First-principles data

V6Mo, slab model of the (100) surface, thickness ≈ 9 Å, indexed as {332} in the underlying cubic cell, Nb substituted for the outermost V by PBEsol -> workfunction 3.71 eV